{"formula": "orthorhombic BiAuRb2", "sg": "Cmcm", "xc": "PET-OMat-S (machine-learned potential)", "lowest optical phonon at the zone centre (negative if imaginary) [cm⁻¹]": 24.90}
{"formula": "Ga2Al3O8", "sg": "C2/m", "case": "+2% biaxial strain in the (010) plane", "xc": "PBEsol", "lowest optical phonon at the zone centre (negative if imaginary) [cm⁻¹]": 156.4}
{"formula": "blue gold (In2Au)", "case": "uniaxially strained by +0.8% along [111]", "xc": "PBEsol", "lowest optical phonon at the zone centre (negative if imaginary) [cm⁻¹]": 115.3}
{"formula": "hexagonal Ni3Cu2La", "sg": "P6/mmm", "xc": "PBEsol", "lowest optical phonon at the zone centre (negative if imaginary) [cm⁻¹]": 53.25}
{"formula": "orthorhombic NbTaSi", "sg": "Fmmm", "xc": "HSE06", "lowest optical phonon at the zone centre (negative if imaginary) [cm⁻¹]": 114.6}
{"formula": "trigonal Hg4Zn2Se5Te", "sg": "P3m1", "case": "(10-10) plane strained biaxially by +3%", "xc": "PBEsol", "lowest optical phonon at the zone centre (negative if imaginary) [cm⁻¹]": 17.60}
{"formula": "SnS2", "sg": "P21", "xc": "SevenNet-0 (machine-learned potential)", "lowest optical phonon at the zone centre (negative if imaginary) [cm⁻¹]": 25.87}
{"formula": "trigonal Ga2Ni2Si", "sg": "P-3m1", "xc": "PBEsol", "lowest optical phonon at the zone centre (negative if imaginary) [cm⁻¹]": 144.9}
{"formula": "trigonal Te", "sg": "P3121", "xc": "optB88-vdW", "lowest optical phonon at the zone centre (negative if imaginary) [cm⁻¹]": 82.27}
{"formula": "Pt2Cu3", "sg": "C2/m", "xc": "PBEsol", "lowest optical phonon at the zone centre (negative if imaginary) [cm⁻¹]": 106.2, "electron-phonon coupling constant λ": 0.157, "electrons' mean free path at 300 K [nm]": 17.63}
{"formula": "tetragonal Zn2Ag2Y", "sg": "I4/mmm", "xc": "r2SCAN", "lowest optical phonon at the zone centre (negative if imaginary) [cm⁻¹]": 94.27}
{"formula": "trigonal Al2LaC2", "sg": "P-3m1", "xc": "HSE06", "lowest optical phonon at the zone centre (negative if imaginary) [cm⁻¹]": 181.2}
{"formula": "Y2AsN", "sg": "P4/mmm", "case": "at 5 GPa", "xc": "MACE-MPA-0 (machine-learned potential)", "lowest optical phonon at the zone centre (negative if imaginary) [cm⁻¹]": -213.6}
{"formula": "rhombohedral CdPb6STe6", "sg": "R3m", "case": "(0001) plane strained biaxially by -0.75%", "xc": "HSE06", "lowest optical phonon at the zone centre (negative if imaginary) [cm⁻¹]": 19.24}
{"formula": "hexagonal RhAuO2", "sg": "P63/mmc", "xc": "HSE06", "lowest optical phonon at the zone centre (negative if imaginary) [cm⁻¹]": 48.71}
{"formula": "orthorhombic Al2GaNiAg2Ti3", "sg": "Amm2", "xc": "SevenNet-0 (machine-learned potential)", "remark": "doubtful: it relaxed to a cell whose proportions differ from the given one's by over 8%", "lowest optical phonon at the zone centre (negative if imaginary) [cm⁻¹]": 67.83}
{"formula": "Ge2Sb2O", "sg": "Cmc21", "xc": "PBEsol", "lowest optical phonon at the zone centre (negative if imaginary) [cm⁻¹]": 32.16}
{"formula": "tetragonal Ta2Ge", "sg": "I4/mmm", "xc": "HSEsol", "lowest optical phonon at the zone centre (negative if imaginary) [cm⁻¹]": 174.5}
{"formula": "TaIrCu", "sg": "Cmcm", "xc": "PET-OMAD-S (machine-learned potential)", "lowest optical phonon at the zone centre (negative if imaginary) [cm⁻¹]": 57.02}
{"formula": "orthorhombic RhLiF4", "sg": "Cmmm", "case": "uniaxially strained by +1.2% along [010]", "xc": "r2SCAN", "lowest optical phonon at the zone centre (negative if imaginary) [cm⁻¹]": 58.71}
{"formula": "rhombohedral Al3GaBAs5", "sg": "R3m", "xc": "HSE06", "lowest optical phonon at the zone centre (negative if imaginary) [cm⁻¹]": 52.25}
{"formula": "tetragonal TlLi2I3", "sg": "P-4m2", "xc": "PET-MAD-S 1.6 (machine-learned potential)", "lowest optical phonon at the zone centre (negative if imaginary) [cm⁻¹]": 19.31}
{"formula": "rhombohedral CrYF6", "sg": "R-3", "xc": "r2SCAN", "lowest optical phonon at the zone centre (negative if imaginary) [cm⁻¹]": -29.48}
{"formula": "rhombohedral ZnCo4Mn3", "sg": "R-3m", "xc": "MACE-MPA-0 (machine-learned potential)", "lowest optical phonon at the zone centre (negative if imaginary) [cm⁻¹]": 131.6}